Computed values

| compound | system | theory | remark | result |
|---|---|---|---|---|
| first intermediate in the aqueous cleavage of the Sn-O bond of Sn(OH)3-OIn(OH)2(H2O) (a cluster model of an oxide of In, Ga, Zn or Sn, such as IGZO or ITO) by HF with H3O⁺ | 3 further explicit waters, etchant at 1 mol/L, its parts already together, a path on which the metal first binds the new group; at this point: with the bond whole and a new group other than water on the metal | ωB97M-V/SMD//B3LYP-D4 | - | Wiberg bond index (WBI) for the Sn-O bond to the departing group 0.39; intrinsic atomic orbital partial charge on the central tin atom 1.98 e; IAO charge on the leaving O -0.87 e; Wiberg bond index (WBI) for the new Sn-F bond 0.43 |
| bare amorphous HfO2 | etch step (*Br)2(*O)2HfBr2 → the surface without it + HfBr4(g) (HfBr4 leaving; once the site has reacted with 4 HBr), 1.19 nm² cell | ωB97M-V//r²SCAN+rVV10 | not checked against measurements; a lower path may exist; it's only for a move to another site; one patch of a glass that a learned potential made; the saddle may be that of another motion | energy barrier 0.70 eV |